amorphous Al2O3 on amorphous InGa3Zn2O8, Al atom (bonded to 4 O at 1.73 to 1.80 Å; 3.3 Å from the defect's centre; 2.2 Å into the amorphous Al2O3 from the interface) at an O vacancy (charge 0; 1.2 Å into the amorphous Al2O3 from the interface) in a stack / HSE06 (remark: one small model of the interface; includes a wider rearrangement of the stack; atoms move off their sites) / ground-state IAO charge of Al 1.32 e